First-principles data

formula, case, method, remark, Ni 2p3/2 core-level shift with respect to the substrate line [eV]
"bare (010) surface of NiSi (space group Pnma, b < a and b < c)", surface Ni atom (bonded to 4 Si; level with the surface's top heavy atom; one of 4 alike), RPBE ΔSCF on r²SCAN+rVV10 geometries, "its lab check passed, but had no case like this; the thin slab distorts; the surface is metastable, as it has a lower form", -0.81